Simulation summary

Ta8W in I4/mmm, neutral N interstitial, 27-atom cell by optPBE-vdW -> density of states within about 0.4 eV of the Fermi level 1.032 states/eV per atom
ScAsS(100) surface in P4/nmm, 10.9 Å film by hybrid DFT (HSE06) -> electron affinity 4.2 eV
Co3TlInO8 in Cm by hybrid DFT (HSE06) -> formation energy -1.1 eV per atom
Cu2NiAsS4 in I-42m by DFT (PBEsol) -> elastic constant C33 111.3 GPa, elastic constant C44 37.42 GPa, Poisson's ratio (Hill average) 0.361, longitudinal speed of sound in a polycrystal 5.155 km/s, transverse speed of sound in a polycrystal 2.406 km/s, elastic Debye temperature 311.1 K
CaMgAgGaSe4 in I-4 by DFT-LDA -> formation energy -0.9 eV per atom
In3Ga2AlN6 in R3 by AM05 (remark: doubtful: it includes the strain energy of another functional's geometry) -> formation energy -0.4 eV per atom
MgCr2O4 in Cmcm, neutral O vacancy (next to 4 Cr), 42-atom cell by MS-B86bl (remark: not the ground state) -> net spin moment of the cell 36 μB, largest spin moment on one atom 2.864 μB
Rb2WClBr5 in I4mm, neutral Br vacancy (site 1 of 2), 36-atom cell by DFT (r2SCAN) -> mean outward shift of the defect site's first shell of neighbours 0.437 Å, largest shift of a host atom 0.437 Å
InGaS3 in Cmc21, 2D form, 1 layer by r²SCAN+D3(BJ) -> electron affinity 4.4 eV
V2NiAu in P4/mmm, neutral vanadium on the Ni site, 32-atom cell by DFT (r2SCAN) (remark: doubtful) -> net spin moment of the cell 6.088 μB
Y2Ni2Al3Ga in Cm by DFT (r2SCAN) -> formation energy -0.7 eV per atom
CoPt4Zn in P4/mmm, (110) surface, 7.7 Å film by DFT (PBEsol) -> mean distance to the nearest neighbour 2.567 Å, distance between the film's outermost nuclei 6.192 Å, shortest distance between two atoms 2.494 Å